Calculated properties

With PET-OMat-S+D3(BJ) (machine-learned potential), we obtain for Bi3Sb3Se4S2Te3 (P1) a G_H of 17.44 GPa, an E_VRH of 44.73 GPa, a highest Gamma-point phonon wavenumber of the calculated cell of 219.9 cm⁻¹, a mixing enthalpy with respect to P-1 Bi6Se4S2Te3 and P-1 Sb6Se4S2Te3 of -1.976 meV per atom and a Poisson's ratio (Voigt–Reuss–Hill average) of 0.282. With PBEsol, we obtain for Cs4CdFeF8 (Cmmm) a G_H of 13.47 GPa, an E_VRH of 35.67 GPa, a highest Gamma-point phonon wavenumber of the calculated cell of 422.7 cm⁻¹, a highest spin magnetic moment among all atomic sites of 3.426 μ_B, a mixing enthalpy with respect to I4/mmm Cs2CdF4 and I4/mmm Cs2FeF4 of -3.740 meV per atom and a Poisson's ratio (Voigt–Reuss–Hill average) of 0.324. With PET-MAD-S 1.6 (machine-learned potential), we obtain for NbV3Mo2Si4 (Amm2) a G_H of 99.14 GPa, an E_VRH of 250.9 GPa, a highest Gamma-point phonon wavenumber of the calculated cell of 479.5 cm⁻¹, a mixing enthalpy with respect to P4/mbm Nb2MoSi2 and P4/mbm V2MoSi2 of 12.19 meV per atom, a Poisson's ratio (Voigt–Reuss–Hill average) of 0.266 and a longitudinal acoustic velocity (polycrystalline average) of 6.904 km s⁻¹. With SevenNet-l3i5 (machine-learned potential), we obtain for Pd4AgHg2 (Immm) a G_H of 32.69 GPa, an E_VRH of 90.26 GPa, a highest Gamma-point phonon wavenumber of the calculated cell of 165.3 cm⁻¹, a mixing enthalpy with respect to Immm Pd4Ag3 and Immm Pd4Hg3 of -28.61 meV per atom, a Poisson's ratio (Voigt–Reuss–Hill average) of 0.381 and a longitudinal acoustic velocity (polycrystalline average) of 3.637 km s⁻¹. Calculations on LiBi3O4At2 (Amm2) with PET-MAD-S 1.6+D3(BJ) (machine-learned potential) yield a G_H of 31.54 GPa, an E_VRH of 77.85 GPa, a Poisson's ratio (Voigt–Reuss–Hill average) of 0.234, a longitudinal acoustic velocity (polycrystalline average) of 3.236 km s⁻¹, a v_t (polycrystal) of 1.906 km s⁻¹ and a θ_D from the mean sound velocity of 226.6 K. Calculations on Ti5Mo3Al4N4 (P3m1) with PET-OMat-S (machine-learned potential) yield a G_H of 104.6 GPa, an E_VRH of 259.0 GPa, a C11 of 289.4 GPa, a C12 of 83.50 GPa, a C13 of 110.4 GPa and a C33 of 297.2 GPa. With SevenNet-l3i5 (machine-learned potential), we obtain for NiAu2CuSn2 (Immm) a G_H of 20.09 GPa, an E_VRH of 56.27 GPa, a Poisson's ratio (Voigt–Reuss–Hill average) of 0.400, a longitudinal acoustic velocity (polycrystalline average) of 3.268 km s⁻¹, a v_t (polycrystal) of 1.333 km s⁻¹ and a θ_D from the mean sound velocity of 170.0 K. With MACE-MPA-0 (machine-learned potential), we obtain for Sc4CrCuC4 (Cm) a G_H of 67.51 GPa, an E_VRH of 170.5 GPa, a highest Gamma-point phonon wavenumber of the calculated cell of 709.3 cm⁻¹, a mixing enthalpy with respect to C2/m Sc2CuC2 and C2/m Sc2CrC2 of -47.95 meV per atom, a Poisson's ratio (Voigt–Reuss–Hill average) of 0.263 and a longitudinal acoustic velocity (polycrystalline average) of 7.038 km s⁻¹. Calculations on Sc5TiIn6 (Immm) with MACE-MPA-0 (machine-learned potential) yield a G_H of 38.67 GPa, an E_VRH of 96.89 GPa, a Poisson's ratio (Voigt–Reuss–Hill average) of 0.253, a longitudinal acoustic velocity (polycrystalline average) of 4.404 km s⁻¹, a v_t (polycrystal) of 2.533 km s⁻¹ and a θ_D from the mean sound velocity of 298.5 K. Calculations on Co4Ni3Pt3 (Cmmm) with PET-OMat-S (machine-learned potential) yield a G_H of 93.18 GPa, an E_VRH of 238.2 GPa, a highest Gamma-point phonon wavenumber of the calculated cell of 249.0 cm⁻¹, a mixing enthalpy with respect to I4/mmm Co2Pt3 and I4/mmm Co2Ni3 of -32.53 meV per atom, a Poisson's ratio (Voigt–Reuss–Hill average) of 0.278 and a longitudinal acoustic velocity (polycrystalline average) of 4.765 km s⁻¹. Calculations on Ba2AgCuO4 (P4/mmm) with SevenNet-0 (machine-learned potential) yield a G_H of 19.25 GPa, an E_VRH of 53.26 GPa, a C11 of 162.0 GPa, a C12 of 45.48 GPa, a C13 of 41.38 GPa and a C33 of 115.7 GPa. With r²SCAN, we obtain for ordered Ba0.5Ca0.5P (P-6m2) a G_H of 28.16 GPa, an E_VRH of 70.36 GPa, a C11 of 85.82 GPa, a C12 of 36.77 GPa, a C13 of 21.74 GPa and a C33 of 89.67 GPa. With MACE-MPA-0 (machine-learned potential), we obtain for CsVS3 (P-1) (remark: doubtful: it relaxed to a cell whose proportions differ from the given one's by over 8%) a G_H of 8.62 GPa, an E_VRH of 22.83 GPa and a Poisson's ratio (Voigt–Reuss–Hill average) of 0.325. With PET-OMat-S (machine-learned potential), we obtain for La3PSe2 (C2/m) a G_H of 34.18 GPa, an E_VRH of 87.43 GPa, a Poisson's ratio (Voigt–Reuss–Hill average) of 0.279, a longitudinal acoustic velocity (polycrystalline average) of 4.331 km s⁻¹, a v_t (polycrystal) of 2.397 km s⁻¹ and a θ_D from the mean sound velocity of 261.3 K. Calculations on Hf3IrAu2Al3 (P-62m) with PET-OMAD-S (machine-learned potential) yield a G_H of 62.56 GPa, an E_VRH of 164.3 GPa, a C11 of 214.3 GPa, a C12 of 92.58 GPa, a C13 of 126.0 GPa and a C33 of 204.0 GPa. Calculations on MoCoNi2Si5 (Imm2) with SevenNet-0 (machine-learned potential) yield a G_H of 37.64 GPa, an E_VRH of 105.1 GPa, a Poisson's ratio (Voigt–Reuss–Hill average) of 0.397, a longitudinal acoustic velocity (polycrystalline average) of 6.226 km s⁻¹, a v_t (polycrystal) of 2.575 km s⁻¹ and a θ_D from the mean sound velocity of 365.1 K. With HSE06, we obtain for SbAlO3 (R3m) a G_H of 50.90 GPa, an E_VRH of 132.7 GPa, a C11 of 276.9 GPa, a C12 of 97.39 GPa, a C13 of 15.73 GPa and a C33 of 223.6 GPa. With PET-OMAD-S (machine-learned potential), we obtain for Pd8Ag (I4/mmm) a G_H of 39.16 GPa, an E_VRH of 109.8 GPa, a C11 of 258.4 GPa, a C12 of 126.7 GPa, a C13 of 174.6 GPa and a C33 of 209.4 GPa. Calculations on IrPt4Pd3 (I4/mmm) with PET-OMat-S (machine-learned potential) yield a G_H of 67.46 GPa, an E_VRH of 183.5 GPa, a C11 of 280.7 GPa, a C12 of 191.7 GPa, a C13 of 186.7 GPa and a C33 of 278.0 GPa. With Stillinger-Weber (force field), we obtain for Cd6Zn6S9Te2Se (P31m) a G_H of 36.97 GPa, an E_VRH of 95.43 GPa, a highest Gamma-point phonon wavenumber of the calculated cell of 438.0 cm⁻¹, a mixing enthalpy with respect to P3m1 Cd2Zn2S3Se and P3m1 Cd2Zn2S3Te of -0.250 meV per atom, a Poisson's ratio (Voigt–Reuss–Hill average) of 0.291 and a longitudinal acoustic velocity (polycrystalline average) of 5.061 km s⁻¹. With SevenNet-0 (machine-learned potential), we obtain for ordered Mg0.5Cd0.5S (Cm) a G_H of 18.07 GPa, an E_VRH of 48.71 GPa, a Poisson's ratio (Voigt–Reuss–Hill average) of 0.348, a longitudinal acoustic velocity (polycrystalline average) of 4.784 km s⁻¹, a v_t (polycrystal) of 2.308 km s⁻¹ and a θ_D from the mean sound velocity of 265.6 K. With PET-OMat-S (machine-learned potential), we obtain for Mn2Fe2PdNi3 (P4/mmm) a G_H of 63.68 GPa, an E_VRH of 167.2 GPa, a C11 of 239.2 GPa, a C12 of 54.25 GPa, a C13 of 141.7 GPa and a C33 of 212.8 GPa. Calculations on Mg3RhAl3Si2 (P-62m) with PET-MAD-S 1.6 (machine-learned potential) yield a G_H of 44.23 GPa, an E_VRH of 112.9 GPa, a C11 of 139.0 GPa, a C12 of 40.98 GPa, a C13 of 69.80 GPa and a C33 of 120.7 GPa. Calculations on MgYHgTl (F-43m) with SevenNet-0 (machine-learned potential) yield a G_H of 9.39 GPa, an E_VRH of 26.54 GPa, a C11 of 59.05 GPa, a C12 of 47.15 GPa, a C44 of 12.74 GPa and a Poisson's ratio (Voigt–Reuss–Hill average) of 0.413.